First-principles data

compound & case & functional & remark & result \\
\hline
Ru-decorated Σ9 (114)[1$\bar{1}$0] symmetric tilt grain boundary in bcc Mo & substitutional at Mo site, 2.37 solute atoms/nm² & r2SCAN + Landauer transport & this method missed its lab check on pure metals' clean boundaries; may not be converged & excess specific resistance relative to the clean boundary 0.020 fΩ m²; RA product 0.911 fΩ m²; average electron reflection coefficient 52.8 %; specific Landauer conductance (per unit area) 0.5798 ×10¹⁵ S/m² \\
B solute at the Cu Σ5(210)[001] STGB (fcc) & interstitial solute, 7.0×10¹⁴ atoms/cm² & PBEsol + Landauer transport & the same calculation in r2SCAN missed its lab check on pure metals' clean boundaries; may not be converged & excess specific resistance relative to the clean boundary 0.275 fΩ m²; RA product 0.414 fΩ m²; average electron reflection coefficient 32.4 %; specific Landauer conductance (per unit area) 0.7830 ×10¹⁵ S/m² \\
interstitial C at the (10 $\bar{6}$ $\bar{4}$ 1)/(8 $\bar{6}$ $\bar{2}$ $\bar{9}$) asymmetric grain boundary (70°) of hcp Ru & site at rank 69 of 94 in descending stability according to a machine-learned interatomic potential, solute atoms per area 0.99 nm⁻² & r2SCAN + Landauer transport & this method missed its lab check on pure metals' clean boundaries & excess specific resistance relative to the clean boundary 0.030 fΩ m²; RA product 0.790 fΩ m²; average reflection probability R for electrons incident from the (10 $\bar{6}$ $\bar{4}$ 1) grain 52.6 %; average reflection probability R for electrons incident from the (8 $\bar{6}$ $\bar{2}$ $\bar{9}$) grain 58.3 %; specific Landauer conductance (per unit area) 0.7024 ×10¹⁵ S/m² \\
Si-substituted Σ5 (310)[001] STGB (Al site) of CsCl-type RuAl & solute coverage 3.55 atoms/nm² & PBEsol + Landauer transport & the same calculation in r2SCAN missed its lab check on pure metals' clean boundaries; may not be converged & excess specific resistance relative to the clean boundary 0.2 fΩ m²; RA product 2.45 fΩ m²; average electron reflection coefficient 76.3 %; specific Landauer conductance (per unit area) 0.3115 ×10¹⁵ S/m² \\
interstitial O at the asymmetric 52.2° grain boundary (3 -4 0)/(2 -11 10) (Σ75) in CsCl-type NiAl & site ranked 45 of 141 from the most stable by a learned potential, 0.81 solute atoms per nm² & PBEsol + Landauer transport & the same calculation in r2SCAN missed its lab check on pure metals' clean boundaries; may not be converged & excess specific resistance relative to the clean boundary 0.066 fΩ m²; RA product 0.755 fΩ m²; average reflection probability R for electrons incident from the (3 $\bar{4}$ 0) grain 43.6 %; average reflection probability R for electrons incident from the (2 $\bar{1}$1 10) grain 44.0 %; specific Landauer conductance (per unit area) 0.5807 ×10¹⁵ S/m² \\